Calculated properties

crystal, space group, functional, result, experiment
Sn3SbTe2, Immm, r2SCAN+rVV10, reflectance at a wavelength of 450 nm 77 %; reflectance at a wavelength of 550 nm 73 %; reflectance at a wavelength of 633 nm 75 %; reflectance at a wavelength of 650 nm 75 %, -
Sc2CBi, P63/mmc, r²SCAN, average QTAIM atomic volume of Sc 11.0 Å3; average QTAIM atomic volume of C 19.2 Å3; average QTAIM atomic volume of Bi 34.0 Å3, -
MgMnSe2, P-4m2, r2SCAN+rVV10, m_h (∥ ab) 3.5 m_e; m_h* along c 3.4 m_e, -
Rb2LaNb2O7, Cmcm, HSE06, calculated bandgap energy 0.00 eV, -
CaRu2SiAs, I4mm, r²SCAN, enthalpy of formation -0.79 eV/atom, -
ScTiSbO6, P-31c, r2SCAN shifted to the HSE06 gap, energy at which direct absorption first reaches 1 per micrometre 4.61 eV; calculated absorption threshold measured from the band-gap energy 0.17 eV; energy at which direct absorption first reaches 10 per micrometre 4.78 eV; direct absorption coefficient at 589 nm 0.00 per μm; limiting efficiency of a 0.5-micrometre-thick solar cell based on the direct absorption spectrum 0.0 %, -
K2YNb6Cl18, R-3, r²SCAN, "electron effective mass for density of states calculations 15 m_e; 300 K effective density of conduction-band states N_C 1.5e+21 per cm³; splitting between the lowest CB and the next like-spin CB 0.00 eV; energy separation to the opposite-spin conduction band minimum 0.05 eV; hole eff. mass 38 m_e; m*_DOS,h 11 m_e", -
L12 ThRh3, -, r²SCAN, shortest Th–Rh distance 2.90 angstrom, -
KAgZnS2, Cmme, r2SCAN+rVV10, "electron effective mass for density of states calculations 0.39 m_e; 300 K effective density of conduction-band states N_C 6.2e+18 per cm³; energy offset of the second conduction band from the first 0.76 eV; hole eff. mass 0.66 m_e; m*_DOS,h 0.91 m_e; VB effective density of states at room temperature 2.2e+19 per cm³", -
VFeZn, I4mm, r²SCAN, net magnetic moment μ 0.14 μB/atom, -
tetragonal CaTiO3, I4/mcm, HSE06, calculated minimum direct band gap 3.86 eV; calculated band gap including spin-orbit coupling 3.83 eV, "CaTiO3 (orthorhombic perovskite, Pnma): smallest direct gap 3.5 eV (Gamma-Gamma, approximate); CaTiO3 (orthorhombic, Pnma): band gap 3.6 eV"
AgCrZrS4, Imma, r²SCAN, largest spin magnetic moment in an atom-centered sphere 2.78 μ_B; total energy of the lowest non-AM ordering minus that of the lowest AM ordering -30 meV per magnetic atom, -
ZrNiRhAu, Pmmm, r²SCAN, reflectance at a wavelength of 450 nm 64 %; reflectance at a wavelength of 550 nm 62 %; reflectance at a wavelength of 633 nm 63 %; reflectance at a wavelength of 650 nm 63 %, -
NdEuCuS3, Pnma, r²SCAN, compression modulus 72 GPa, -
La2Zr2O5Se2, I4/mmm, r²SCAN, energy separation between the two highest valence bands 0.00 eV, -
PbBiInCl6, P-31c, r2SCAN+rVV10, number of 5s electrons per indium atom in filled states 1.9; occupied In 5s band centre relative to the VBM -2.08 eV; number of 5p electrons per indium atom in filled states 0.7; number of 3p electrons per chlorine atom in filled states 5.4; occupied Cl 3p band centre relative to the VBM -2.98 eV, -